First-principles data

compound  space group  system  method  net spin moment of the cell [μB]  largest spin moment on one atom [μB]
Cs2HgSnTe4  #121  Au incorporated on the Hg sublattice, site fraction 1/4  DD-r2SCANH  1  0.171